| Compound | Case | Method | Remark | Result |
|---|---|---|---|---|
| low-cristobalite SiO₂ (101) facet terminated by single silanols at 4.9/nm² | surface O atom (bonded to Si; accepting an H bond from N, accepting 2 H bonds from O; level with the adsorbate-free surface's top heavy atom) beside reacted N,N'-diisopropyl-N'',N''-dimethylguanidine (turned into C9H22N3 (with H from the slab, with no bond to the surface)), adsorbate coverage of 0.61 per nm² | HSE06 ΔSCF on r2SCAN+rVV10 geometries | its lab check passed, but had no case like this; other products may be lower | O 1s XPS binding energy referred to the vacuum level of the surface before adsorption and calibrated to a single measured peak 535.35 eV; O 1s chemical shift referenced to the substrate's own O 1s line -2.61 eV |
| Zn/W co-substituted rutile TiO₂ (1 Zn and 1 W per 8 f.u., each replacing one Ti) | lowest-energy config. found, stress = 0, SG Cm, ideal rutile axes, a ≤ b | DFT-LDA | not checked against measurements; functionals give different space groups | lattice constant a 4.580 Å; b lattice parameter 4.580 Å; cell length c 2.943 Å; V per formula unit 30.86 Å³; maximum absolute deviation of the lattice angles α, β, γ from 90° 0.7 ° |
| O₃/In₀.₅Ga₀.₅As(110), clean surface | molecular adsorbate, areal density 0.69 nm⁻² | r2SCAN+rVV10 | the alloy is an ordered stand-in; at best metastable, as a reacted form is lower in r2SCAN+rVV10 | distortion energy of the surface on adsorption 0.97 eV; E(adsorbate in adsorbed geometry) − E(relaxed free adsorbate) 1.33 eV; interaction energy of adsorbate and substrate frozen in their adsorbed geometries -4.71 eV; dispersion component of the adsorption energy from the nonlocal correlation functional -0.18 eV; ΔZPVE upon adsorption 0.02 eV; harmonic wavenumber of the highest-frequency adsorbate mode 857 cm-1 |
| amorphous SiBCN network in which 8% of the atoms are hydrogen (simulation cell Si₂₈B₂₄N₅₄C₈H₁₀) | one CO molecule, lowest-energy site in one cell, centered 3.14 Å from the nearest atom of the pristine glass, shortest contact O–H 2.79 Å | PBE0-D3(BJ) on r2SCAN+rVV10 geometries | not checked against measurements; the glass is a bond-switching model; for the intact gas, which may also react with the glass | E_sol (vs. free gas, < 0 if bound) -0.45 eV |